[rev-vdW-DF2//r2SCAN+rVV10] HNMe2 adsorbed on hydroxylated monoclinic ZrO2(-111), with 4.5 bridging OH per nm², coverage 0.75 per nm², intact (remark: not checked against measurements): E_slab+ads − E_slab − E_ads,free = -1.22 eV
[HSE06 ΔSCF on r2SCAN+rVV10 geometries] hydroxylated (-111) surface of monoclinic HfO2 with 2.3 terminal and 2.3 bridging OH groups per nm², C atom (in C4H13HfN2O; bonded to 3 H and N; one of 4 alike) of the adsorbed product of the step O-Hf(NMe2)3* + H2O → O-Hf(NMe2)2(OH)* + HNMe2 (earlier: Hf(NMe2)4 binds at O-H and loses NMe2 as HNMe2), coverage 0.76 per nm² (remark: not checked against measurements; the product may have lower forms): C 1s BE shift from C attached to 3 H and one N in TDMAHf vapor = -0.68 eV
[r²SCAN] a-Ga-Zn-O (cation ratio Ga:Zn = 1:2), Zn atom (neighbours O at 1.89, 1.95, 1.97 and 2.08 Å; nearest metal Ga at 3.04 Å; 4.85 Å from the defect) at an O vacancy (charge +1; the missing O was bonded to 2 Ga and 2 Zn; nearest metals Ga at 1.7 Å, Zn at 2.4 Å, Zn at 2.7 Å, Ga at 2.9 Å and Zn at 3.3 Å) (remark: a learned potential made the glass; it may ionize in a larger cell; this form is never the stable one in HSE06): s-projected atomic spin population (PAW sphere) = 0.003 electrons, on-site p spin magnetisation within the PAW radius = 0.002 electrons, d contribution to the atomic spin moment inside the PAW sphere = 0.002 electrons
[rev-vdW-DF2] Ir(Me-amd)(CO) adsorbed on Si-terminated IrSi(011) (axes b < a < c), Me-amd: N,N'-dimethylacetamidinate: sum of net atomic Bader charges over the adsorbate = -0.80 e, ΔΦ_ads at an area of 1.57 nm² per adsorbate = -0.76 eV, maximum harmonic vibrational wavenumber of the adsorbate = 3083 cm⁻¹
[harmonic transition-state theory on RPBE//rev-vdW-DF2] BH3* + Cl* → BH2* + HCl* step on the (0001) surface of Ru (remark: no saddle, and the path may rise further): lg(kf/s⁻¹) at 200 °C, site-normalised, unit coverages = -5.0, lg(kf/s⁻¹) at 300 °C, site-normalised, unit coverages = -1.4, lg(kf/s⁻¹) at 400 °C, site-normalised, unit coverages = 1.2, log10 of the reverse rate constant in s⁻¹ at 300 °C, per site at unit coverages = 13.1
[r2SCAN+rVV10//rev-vdW-DF2] an adlayer of atomic Al on Al/Rh-terminated RhAl(110), 1.01 nm² cell (remark: not checked against measurements): E_f per adsorbate at 1.0 nm⁻² (average, referenced to bulk Al) = -0.55 eV, E_f per adsorbate at 4.0 nm⁻² (average, referenced to bulk Al) = -0.48 eV, E_f per adsorbate at 11.9 nm⁻² (average, referenced to bulk Al) = -0.43 eV, E_f per adsorbate at 13.8 nm⁻² (average, referenced to bulk Al) = -0.40 eV, E_f per adsorbate at 15.8 nm⁻² (average, referenced to bulk Al) = -0.39 eV
[rev-vdW-DF2] reaction TiCpCl3* → Ti(cyclo[CCHCHCHCH])Cl3* + H* on Al-terminated Al3Ti(110) (remark: this method puts whole depositions too far uphill): ΔE_rxn (species adsorbed separately) = -0.48 eV
[r2SCAN+rVV10] a free-standing (001) film of 2 cation layers cut from monoclinic (P21/c) Hf0.5Zr0.5O2, Hf and Zr in alternate planes, with 2 H2O taken up on each face per 27 Å² cell (remark: not checked against measurements; sensitive to the arrangement of H): average bond length of OH bonded to 2 cations on the surface with the higher vacuum level = 2.19 Å, mean Bader charge on OH coordinated to 2 cations on the higher-vacuum-level side = -0.70 e, ⟨d(H2O–cation)⟩ for H2O bound to 1 cation (higher-vacuum-level surface) = 2.37 Å, average Bader charge of H2O bonded to 1 cation on the surface with the higher vacuum level = 0.01 e
[BEEF-vdW on rescaled rev-vdW-DF2 geometries] oxygen interstitial in the subsurface region of Ir(111), 1.7 O atoms/nm², most stable site up to 2.15 Å deep (remark: the same calculation in rev-vdW-DF2 missed its lab check on pure metals): oxygen absorption energy from H2O gas with release of H2 gas (positive = endothermic) = 3.51 eV, energy with respect to surface-adsorbed O = 2.89 eV
[r2SCAN+rVV10] HfO2 with the monoclinic P21/c structure, Lu acceptors on 18.8% of the cation sublattice, O-site vacancies (4.69%) providing charge compensation, stress-free, one quasi-random Hf26Lu6O61 cell (remark: not checked against measurements): Hill average of the bulk modulus, KH = 186 GPa, Hill average of the shear modulus, μH = 91 GPa
[HSE06 on r2SCAN geometries] In-Ga-Zn oxide (amorphous, 3:1:2 metal atomic ratio), O atom (bonded to 2 In and 1 Ga; 2.81 Å from the defect) at an O vacancy (charge +2; the missing O was bonded to 1 In, 1 Ga and 2 Zn; nearest metals Zn at 2.6 Å, Zn at 2.9 Å, Ga at 3.1 Å, In at 3.1 Å and In at 3.4 Å) (remark: such values missed their lab check; a learned potential made the glass; includes a lasting rearrangement of the glass): ¹⁷O quadrupole coupling constant (C_Q) = 4.39 MHz
[HSE06 on r2SCAN geometries] In-Ga-Zn oxide (amorphous, 3:2:1 metal atomic ratio), Ga atom (bonded to 5 O; 2.35 Å from the defect) at interstitial H (charge -1; as a hydroxyl; nearest metals Ga at 2.3 Å, Zn at 2.5 Å, Ga at 2.6 Å, In at 2.8 Å and In at 2.8 Å) (remark: such values missed their lab check; a learned potential made the glass; metals trap two of the electrons, and in HSE06 such forms are almost never as stable as charge +1; includes a lasting rearrangement of the glass): NQCC C_Q for Ga-71 = -4.7 MHz
[transition-state theory with Eckart tunneling on PBE0-D3(BJ)//ωB97X-D3(BJ)] gas-phase addition pathway from RuO4 + HCHO to RuO2(HCOO)(OH) (remark: not checked against measurements; spin-contaminated; part of the path wasn't followed, so the barrier may be higher; may be far slower at low pressure): decadic logarithm of the reaction rate constant in cm³ per molecule per second at 100 °C in the high-pressure limit = -16.6, decadic logarithm of the reaction rate constant in cm³ per molecule per second at 200 °C in the high-pressure limit = -15.7, decadic logarithm of the reaction rate constant in cm³ per molecule per second at 300 °C in the high-pressure limit = -15.1, decadic logarithm of the reaction rate constant in cm³ per molecule per second at 400 °C in the high-pressure limit = -14.7
[r2SCAN-D4//ωB97X-D3(BJ)] appearance of H⁺ from gaseous HOCl under electron impact (co-products: ClO + 2 e⁻) (remark: not checked against measurements): Eth (thermochemical, 0 K) = 17.37 eV
[LAK] substitutional Al_Si in the a-SiO2-based stack between TiN(001) electrodes, O excess 1.7 nm⁻², 10.4 Å from the electrode's outer plane at interface 2, in the amorphous SiO2, at a site bonded to 4 O, 8.6×10¹³ per cm² (remark: one site in one model): defect charge q for the Fermi level at that of the electrode = -1 e, defect-induced gain in Bader electrons of the electrode = -0.49, charge state of the Al atom by Bader charge partitioning = 2.61 e
[r2SCAN + spin-orbit coupling + Boltzmann transport with a constant mean free path] IrLaSi3 in I4mm, tetragonal, r2SCAN structure (remark: the same calculation in r2SCAN missed its lab check): weak-field ordinary Hall coefficient at 295 K with the magnetic field along the a axis = 0.436 ×10⁻¹⁰ m³/C, low-field ordinary Hall coefficient RH at 295 K for B ∥ c = 1.72 ×10⁻¹⁰ m³/C, ordinary ⟨RH⟩ (295 K, B → 0, orientation average) = 0.865 ×10⁻¹⁰ m³/C
[HSE] N vacancy in a stack of amorphous HfO2 and amorphous SiO2 between TiN(001) electrodes with 1.7 more O per nm², in the electrode's outer plane at interface 1 (with the amorphous HfO2), at a site bonded to 5 Ti, 8.6×10¹³ per cm² (remark: one site in one model; only its sign was checked against measurements): change in electron barrier height, ΔΦB,n (positive = higher EWF) = -0.08 eV
[r2SCAN-D4//ωB97X-D3(BJ)] InFBr⁻ + Br dissociation channel of electron attachment to an isolated InFBr2 molecule (remark: not checked against measurements): Eth (thermochemical, 0 K) = -0.02 eV
[r2SCAN+rVV10] organosilicate glass (SiCOH) with CH3/Si = 1/3 (Si30C10O55H30 model), one He atom, at one cell's lowest site, centred 2.74 Å from the nearest atom of the undisturbed glass, closest contact He to H 2.76 Å (remark: not checked against measurements; the glass is a bond-switching model): E(host + dissolved gas) − E(host) − E(free gas) = -0.03 eV, ZPE correction to E_sol = 0.01 eV
[CCSD(T)-corrected RPA+rSE//r2SCAN+rVV10] EtOH adsorbed on α-quartz SiO2(0001) with 9.7 geminal silanols per nm², coverage 0.70 per nm², intact (remark: this method missed its lab check): E_slab+ads − E_slab − E_ads,free = -0.59 eV
[B2GP-PLYP-D3(BJ)//ωB97X-D3(BJ)] appearance of F⁺ from gaseous CrF3 under electron impact (co-products: CrF2 + 2 e⁻) (remark: not checked against measurements): Eth (thermochemical, 0 K) = 21.91 eV
[r2SCAN+rVV10] borophosphosilicate glass with three B and two P to 14 Si (modelled as Si28B6P4O75), reaction B-O + H2O → B-OH + H-O of one molecule with one B-O bond, at one 1.38 Å bond picked as typical, with the attacked B bonded to 3 O, and the leaving O to 1 B and 1 P at an angle of 142° to the bond (remark: this method missed its lab check on reaction energies; the glass is a bond-switching model): ΔG of reaction at 25 °C, 1 bar per gas = 0.17 eV, ΔG of reaction at 400 °C, 1 bar per gas = 0.78 eV, ΔG of reaction at 900 °C, 1 bar per gas = 1.55 eV
[HSE06//r2SCAN+rVV10] hydroxylated MgO(111), with 13.1 bridging OH per nm², after replacing 13.1 OH per nm² by Cl, reaction OH(surface) + HCl(g) → Cl(surface) + H2O(g), 0.92 nm² cell (remark: not checked against measurements; a rebuilt layer, which a real surface needn't reach): cumulative average reaction energy up to this coverage, starting from zero = 0.27 eV, ΔEr averaged over the coverage interval starting at 9.8 nm⁻² and ending at this coverage = 0.10 eV
[r2SCAN+rVV10] La/F co-substituted polar orthorhombic HfO2, La at 12.5% of the cation sublattice and F at 6.25% of the anion sublattice, stress-free, one quasi-random Hf28La4O60F4 cell, lowest unconstrained path found for polarization reversal in 32 formula units: cell volume per cation at the saddle point = 35.11 Å³, calculated VBM–CBM gap (at the transition state) = 4.78 eV